Calculated properties

Task: estimate the r2SCAN meta-GGA result for the (100) surface of Tl9Ir4Er11 (No. 65).
Answer: electron work function 3.1 eV

Q: What does r2SCAN meta-GGA give for the (001) surface of GaNb5C2 (No. 71)?
A: The electron work function is 4.3 eV.

Q: What does r2SCAN meta-GGA give for the (100) surface of Sc2N (No. 227)?
A: The electron work function is 2.9 eV.

Q: What does r2SCAN meta-GGA give for the (40-1) surface of SnIn2Fe8 (No. 12)?
A: The electron work function is 4.3 eV.

Q: What does r2SCAN meta-GGA give for the (111) surface of Al11Se16 (No. 115)?
A: The electron work function is 4.4 eV.

Q: What does r2SCAN meta-GGA give for the (103) surface of ScCu2 (I4/mmm)?
A: The electron work function is 3.9 eV.

Task: estimate the r2SCAN meta-GGA result for the (10-13) surface of CrVB4 (No. 191).
Answer: electron work function 4.8 eV

Task: estimate the r2SCAN meta-GGA result for the (01-12) surface of Al3Mn4Ti2 (No. 164).
Answer: electron work function 3.7 eV

Q: What does r2SCAN meta-GGA give for the (101) surface of NiNb4Ge (No. 124) (spin polarization neglected)?
A: The electron work function is 4.0 eV.

Q: What does r2SCAN meta-GGA give for the (111) surface of CrB-type AlHf?
A: The electron work function is 4.3 eV.

Q: What does r2SCAN meta-GGA give for the (10-10) surface of Ti3GaC2 (P63/mmc)?
A: The electron work function is 3.9 eV.

Q: What does r2SCAN meta-GGA give for the (114) surface of InPt2 (No. 141)?
A: The electron work function is 4.7 eV.